Simulation summary

Calculations on a neutral cadmium vacancy (next to 4 S) in Cd3S2Te [P3m1, #156] (relative to the pure elements, supercell of 24 atoms) with r2SCAN (remark: doubtful) yield an energy of formation of 3.5 eV.
Calculations on silicon-site aluminum (next to 2 Ni) in HfPt2NiSi4 [Pm, #6] (1-in-16 replacement) with PBEsol yield a substitution energy of -0.2 eV.
With PBEsol, we obtain for Mn3Ir3Co3PbSi2 [Imm2, #44] a density of states within about 0.4 eV of the Fermi energy of 0.722 states/eV per atom, a spin polarisation near the Fermi level of 31.26 %, a G_VRH of 73.20 GPa, an aggregate Young's modulus Y (VRH) of 197.5 GPa, a largest atomic spin magnetic moment of 3.181 μ_B and a VRH Poisson's ratio of 0.349.
With r²SCAN+rVV10, we obtain for W substituting for Zn in chalcopyrite ZnGeAs2 [I-42d] (1 in 8) a substitution energy of 3.2 eV.
Calculations on a film, in (100) orientation, of Rb2NiH4 (thickness ≈ 9 Å, indices referred to the ordered cell, Cl substituted for the outermost H) with HSE12 yield a calculated Eg (direct) of 3.205 eV.
Calculations on tantalum-site tungsten (site 2 of 4) in Ta2NbCN2 [Cm, #8] (1-in-12 replacement) with r2SCAN yield an a-axis lattice constant of 7.699 Å, a lattice constant b of 2.975 Å, a length of lattice vector c of 11.77 Å, an avg. dopant–NN distance (6 neighbors) of 2.219 Å and an atomic volume change ΔΩ/Ω0 of -0.473 %.
With HSE06, we obtain for a neutral Se interstitial in Rb2Ag2ZrSe2Te2 [C2] (36-atom cell, from the pure elements) an energy of formation of 0.4 eV.
Calculations on oxygen-site selenium (site 4 of 4) in UCu2P2O10 [C2/m, #12] (1-in-20 replacement) with vdW-DF2 yield a calculated largest gap near EF of 0.609 eV and a calculated energy gap between occupied and unoccupied states of 0.097 eV.
With HSE06, we obtain for SnHfSi2O7 [C2, #5] an E_form of -2.7 eV atom⁻¹.
Calculations on a neutral selenium vacancy (site 1 of 3) in Sc6BSe5 [C2/m, #12] (supercell size: 36 atoms) with r2SCAN yield a mean outward relaxation of the nearest neighbours around the defect of -0.013 Å and a maximum atomic displacement in the host lattice of 0.042 Å.
Calculations on a neutral arsenic vacancy (site 1 of 2) in B4PAs2Sb [R3m, #160] (relative to the pure elements, supercell of 32 atoms) with HSE06 (remark: doubtful: it includes the strain energy of another functional's geometry) yield an energy of formation of 4.3 eV.
With AM05, we obtain for yttrium-site cerium in ThSi2-type YSi2 [I41/amd, #141] (1-in-10 replacement) (remark: doubtful: it includes the strain energy of another functional's geometry) a substitution energy of -0.3 eV.
With TM, we obtain for a (001) slab of Ca2PN3 [Cmce, #64] (5.6 Å thick) (remark: doubtful: it includes the strain energy of another functional's geometry) a surface energy γ of 1.4 J m⁻².
With PBEsol, we obtain for yttrium-site tantalum in Mg3Y3Ir2Zn [P31m, #157] (1-in-9 replacement) a density of states within about 0.4 eV of the Fermi energy of 0.663 states/eV per atom.
Calculations on Pd5Te [C2/m, #12] with r2SCAN yield a cell volume per atom of 16 A^3/atom.
Calculations on Be3SeS2 [C2/m] with PET-OMat-S+D3(BJ) (machine-learned potential) yield a G_VRH of 25.27 GPa, an aggregate Young's modulus Y (VRH) of 62.69 GPa, a highest Γ-point phonon frequency of the simulation cell of 623.8 cm^-1, a formation energy referenced to the P-3m1 phases of BeSe and BeS of 2.539 meV per atom and a VRH Poisson's ratio of 0.240.
With optB88-vdW, we obtain for WSiGe [P3212, #153] an E_form of 0.1 eV atom⁻¹.
Calculations on a (010) slab of PtPdSi2 [P21/m, #11] (7.1 Å thick) with PET-MAD-S 1.6 (machine-learned potential) yield a surface energy γ of 1.5 J m⁻².
Calculations on a neutral potassium vacancy in KAuBr6 [P-1, #2] (supercell size: 32 atoms) with LDA (remark: doubtful) yield a net spin magnetization integrated over the cell of 0.107 μ_B and a largest atomic spin magnetic moment of 0.007 μ_B.
Calculations on zirconium-site tungsten in ZrZn3 [Pm-3m, #221] (1-in-8 replacement) with r²SCAN+SOC yield a substitution energy of 1.5 eV.
With r2SCAN, we obtain for a (101) slab of La2PdO2 [I4/mmm, #139] (11.3 Å thick) an average nearest-neighbor distance of 2.389 Å, an extent of the slab's atomic coordinates along the surface normal of 10.18 Å and a separation of the closest pair of atoms of 2.220 Å.
Calculations on Cu4Rh2Al9 [R3, #146] with PET-OMat-S (machine-learned potential) yield a shear sound speed (polycrystalline) of 3.572 km s⁻¹ and a θD from elastic constants of 477.2 K.
Calculations on InGa4P5 [I-4m2, #119] with mBEEF (remark: doubtful: it includes the strain energy of another functional's geometry) yield an E_form of -0.4 eV atom⁻¹.
With r2SCAN, we obtain for Hg2Zn2S3Te [P3m1] a calculated band gap of 0.0 eV.
With r2SCAN, we obtain for neutral antisite zinc on the cadmium sublattice in MgCdZn2O4 [I-4, #82] (relative to the pure elements, supercell of 32 atoms) an energy of formation of -0.8 eV.
With HISS, we obtain for a (110) slab of Hf2NbGa [P4/mmm, #123] (12.1 Å thick) a calculated band gap of 0.0 eV.
Calculations on the (11-20) surface of MgScS2 [R-3m] (7.2 Å film) with WC (remark: doubtful: it includes the strain energy of another functional's geometry) yield a surface energy γ of 1.2 J m⁻².
Calculations on Ta2W2VC5 [I4/mmm, #139] with PET-OMAD-S (machine-learned potential) (remark: without LO-TO splitting) yield a top zone-centre optical mode of 778 cm^-1.
Calculations on a neutral Pt vacancy (5-fold site) in Zr2RuPt3Si4 [P-4m2] (30-atom cell) with AM05 yield a density of states within about 0.4 eV of the Fermi energy of 0.338 states/eV per atom.
With LDA, we obtain for sulfur-site chlorine (next to 3 Sn) in HfSnS2Se2 [C2/m, #12] (1-in-8 replacement) (remark: doubtful: it includes the strain energy of another functional's geometry) a substitution energy of -0.6 eV.
Calculations on a (100) slab of La2ScGe2 [P4/mbm, #127] (7.5 Å thick) with r2SCAN yield an average nearest-neighbor distance of 2.845 Å, an extent of the slab's atomic coordinates along the surface normal of 6.415 Å and a separation of the closest pair of atoms of 2.583 Å.
Calculations on a neutral As interstitial in InGa5P5As [Cm] (36-atom cell, from the pure elements) with r²SCAN+rVV10 yield an energy of formation of 3.3 eV.